First-principles data

Ti2NbRh3 (space group P4/mmm) | r2SCAN+SOC | mean density of states in a window of roughly ±0.2 eV centred on EF 0.902 states/eV per atom
YRuGa (space group P-6m2) | r2SCAN+SOC | mean density of states in a window of roughly ±0.4 eV centred on EF 0.608 states/eV per atom
ThPbI5Br (space group Cc), Ta-for-Th substitution (Ta_Th), site fraction 1/4 | TASK | net spin magnetic moment per cell 1.002 Bohr magnetons | maximum local spin moment 0.817 Bohr magnetons
lanthanum platinum bismuthide (space group P6_3mc), neutral La vacancy (V_La), relative to the pure elements, supercell of 54 atoms | BLYP (remark: doubtful: it includes the strain energy of another functional's geometry) | formation energy E_f 2.00 eV
BaNi3 (space group R-3m) | r2SCAN | cell volume per atom 19.2 Å³ per atom
TaMoS2Te2 (space group Pm), two-dimensional crystal, 1-layer | OFR2 | computed band gap 0.00 eV
HfZr5In8 (space group Cmmm) | r2SCAN | mean density of states in a window of roughly ±0.4 eV centred on EF 0.632 states/eV per atom | mixing enthalpy with respect to P4/mbm Hf3In4 and P4/mbm Zr3In4 -4.575 meV per atom
(110) MoPtPdNi surface (space group P4mm), slab thickness = 3.8 Å | PBEsol | surface energy γ 2.47 J/m2
Ti3C2O (space group C2/m), Sn-for-Ti substitution (Sn_Ti) (site 1 of 2), site fraction 1/18 | PBEsol | mean density of states in a window of roughly ±0.4 eV centred on EF 0.341 states/eV per atom
Co5Ni (space group Pm) | MACE-MPA-0 (machine-learned potential) | cell volume per atom 10.9 Å³ per atom
full-Heusler TiPd2Sn, Ag-for-Pd substitution (Ag_Pd), site fraction 1/16 | PET-OMat-S (machine-learned potential) | ΔE_sub 1.25 eV
(11-20) K5AuP2 surface (space group R-3m), slab thickness = 11.1 Å | HSE06 | computed direct band gap 0.657 eV
(110) LuAlSi surface (space group Cmcm), slab thickness = 14.7 Å | r2SCAN+SOC | work function 4.25 eV
(010) ScAuSnS2Se surface (space group Cmcm), slab thickness = 7.0 Å | r2SCAN | conduction band minimum below the vacuum level 3.68 eV
Ba3Pt7B2 (space group C2/m), C-for-B substitution (C_B), site fraction 1/6 | r2SCAN+SOC (remark: doubtful: it includes the strain energy of another functional's geometry) | ΔE_sub 1.76 eV
HfSSe (space group Cm) | LDA (remark: doubtful: it includes the strain energy of another functional's geometry) | formation enthalpy -1.60 eV atom⁻¹